First-principles data

With PBEsol on HSE06 geometries, we obtain for the Cl-vacancy pair (Cl$_{O}$–V$_{O}$) in baddeleyite (O$_{2}$Zr) (charge 0, spin 1/2, on the O site with 3 Zr at a mean 2.09 Å and the O site with 3 Zr at a mean 2.09 Å, about C1 symmetry, nucleus: Zr with 7 O at 2.07 to 2.27 Å, 3.09 Å from the atom with the most spin) (remark: hardly checked against measurements for such a metal; much of the isotropic part may be the PAW potential's error; the isotropic part is numerically unsure by about 3 MHz; the orbital term is left out, and may be large; the isotropic part lacks core polarization) a ⁹¹Zr Fermi contact term A$_{iso}$ of 21.2 MHz.